crystal  space group  system  functional  remark  defect formation energy [eV]
Ge1 Mg2 O6 Si1  P1, triclinic  neutral missing Mg atom ($\mathrm{v_{Mg}}$) (6-fold site), relative to the pure elements, supercell of 30 atoms  PET-OMat-S (machine-learned potential)  -  5.40
Hg2ZnSeTe2  P3m1  neutral Hg vacancy (next to 1 Se and 3 Te), 24-atom cell, from the pure elements  LAK  doubtful: it includes the strain energy of another functional's geometry  0.24
Cr2 Fe1 O8 Sr1  P$\bar{3}$m1, trigonal  neutral interstitial H ($\mathrm{H_{i}}$), relative to the pure elements, supercell of 36 atoms  r2SCAN+rVV10  doubtful: it includes the strain energy of another functional's geometry  -0.25
UFe8Al4  C2/m, #12  neutral uranium on the iron site (site 2 of 2), relative to the pure elements, supercell of 26 atoms  DFT-PBEsol  doubtful  -1.41
Bi1 Co1 La2 Zn1  P4/mmm, tetragonal  neutral Zn on the Bi site ($\mathrm{Zn_{Bi}}$), relative to the pure elements, supercell of 30 atoms  MACE-MPA-0 (machine-learned potential)  -  1.90
InAl4P2As3  Cm  neutral P vacancy (next to 2 Al and 2 In), 30-atom cell, from the pure elements  r2SCAN+rVV10  doubtful: it includes the strain energy of another functional's geometry  3.72
C1 Hf2 Zn1  R$\bar{3}$m, rhombohedral  neutral missing Hf atom ($\mathrm{v_{Hf}}$), relative to the pure elements, supercell of 28 atoms  PET-OMat-S (machine-learned potential)  -  4.76
Ca1 Ni3 Si2  P6/mmm, hexagonal  neutral interstitial N ($\mathrm{N_{i}}$), relative to the pure elements, supercell of 36 atoms  DFT-PBEsol  -  0.13
SrZn3Sb3  R-3  neutral Zn interstitial, 28-atom cell, from the pure elements  optB88-vdW  doubtful: it includes the strain energy of another functional's geometry  -0.21
ZrP2O6F2  -  neutral O vacancy in a sheet, 33-atom cell, from the pure elements  SevenNet-l3i5 (machine-learned potential)  -  4.49
As2 Au1 Cu1 K4  C2/m, monoclinic  neutral Cu self-interstitial ($\mathrm{Cu_{i}}$), relative to the pure elements, supercell of 32 atoms  DFT (LDA)  doubtful: it includes the strain energy of another functional's geometry  1.79
Na2ThF6  P-31m  neutral Na interstitial, 27-atom cell, from the pure elements  r2SCAN+rVV10  doubtful: it includes the strain energy of another functional's geometry  1.33
Al3 As2 P1  C2, monoclinic  neutral missing P atom ($\mathrm{v_{P}}$), relative to the pure elements, supercell of 48 atoms  DFT-r2SCAN  -  4.65
Cu1 K1 S1  P6$_3$/mmc, hexagonal  neutral S on the Cu site ($\mathrm{S_{Cu}}$), relative to the pure elements, supercell of 24 atoms  r2SCAN+D4  -  0.94
Ge3 Pt4 Si1 Y2  P$\bar{4}$m2, tetragonal  neutral Ge self-interstitial ($\mathrm{Ge_{i}}$), relative to the pure elements, supercell of 30 atoms  DFT-PBEsol  -  2.48
Ca1 O4 Ru1  I4$_1$, tetragonal  neutral missing O atom ($\mathrm{v_{O}}$), relative to the pure elements, supercell of 24 atoms  DFT-HSE06  doubtful: it includes the strain energy of another functional's geometry  1.86
Ga1 Pt2 Si1  P2$_1$/m, monoclinic  neutral missing Si atom ($\mathrm{v_{Si}}$), relative to the pure elements, supercell of 32 atoms  DFT-PBEsol  -  2.78
Yb2O2S  P-3m1  neutral O vacancy, 30-atom cell, from the pure elements  DFT-r2SCAN  doubtful  2.19
Au1 Cl3 Fr4  Cmmm, orthorhombic  neutral missing Au atom ($\mathrm{v_{Au}}$), relative to the pure elements, supercell of 32 atoms  DFT-HSE06  -  0.69
Cu2In2SiS6  Cc  neutral Si vacancy, 44-atom cell, from the pure elements  DFT-HSE06  doubtful: it includes the strain energy of another functional's geometry  4.67
Au1 Bi1 Pd1 Sn1  P3m1, trigonal  neutral Pd on the Au site ($\mathrm{Pd_{Au}}$), relative to the pure elements, supercell of 36 atoms  DFT-HSE06  doubtful: it includes the strain energy of another functional's geometry  -0.77
CsCl-type CaPd  -  neutral missing Ca atom ($\mathrm{v_{Ca}}$), 32-atom simulation cell, Ca-rich chemical potentials  DFT-PBEsol  doubtful  2.96
MoReS3Se  Cm, #8  neutral sulfur on the rhenium site (next to 6 S), relative to the pure elements, supercell of 24 atoms  HSE06+D3(BJ)  doubtful: it includes the strain energy of another functional's geometry  3.29
ReAgF6  R-3  neutral F interstitial, 32-atom cell, from the pure elements  SevenNet-0 (machine-learned potential)  -  -1.83
In4 P3 Sb1  R3m, rhombohedral  neutral missing Sb atom ($\mathrm{v_{Sb}}$), relative to the pure elements, supercell of 32 atoms  SevenNet-l3i5 (machine-learned potential)  -  0.94
Fe3 Mn3 Ni1  R3m, rhombohedral  neutral missing Fe atom ($\mathrm{v_{Fe}}$) (next to 6 Fe, 5 Mn and 3 Ni), relative to the pure elements, supercell of 28 atoms  DFT-HSE06  doubtful: it includes the strain energy of another functional's geometry  -1.37
K4 N6 O12 Ru1  R$\bar{3}$, rhombohedral  neutral missing K atom ($\mathrm{v_{K}}$) (site 1 of 2), relative to the pure elements, supercell of 46 atoms  DFT-r2SCAN  -  5.08
Cu1 Ir1 Mg2 O6  R3, rhombohedral  neutral missing Mg atom ($\mathrm{v_{Mg}}$) (site 1 of 2), relative to the pure elements, supercell of 40 atoms  mBEEF  doubtful: it includes the strain energy of another functional's geometry  6.89
Mo3 N2 W1  P$\bar{4}$m2, tetragonal  neutral missing Mo atom ($\mathrm{v_{Mo}}$) (site 3 of 3), relative to the pure elements, supercell of 24 atoms  DFT-HSE06  doubtful: it includes the strain energy of another functional's geometry  1.19
ZrPt2Si2  P4/nmm  neutral Si interstitial, 40-atom cell, from the pure elements  DFT-HSE06  doubtful: it includes the strain energy of another functional's geometry  3.85
Ga1 Ir2 Mg2  P4/mbm, tetragonal  neutral Ga on the Mg site ($\mathrm{Ga_{Mg}}$), relative to the pure elements, supercell of 40 atoms  vdW-DF-C09  doubtful: it includes the strain energy of another functional's geometry  0.46
Ge2 Ir1 Mg1 Sr1  I$\bar{4}$m2, tetragonal  neutral Ge on the Ir site ($\mathrm{Ge_{Ir}}$), relative to the pure elements, supercell of 25 atoms  DFT-HSE06  doubtful: it includes the strain energy of another functional's geometry  0.19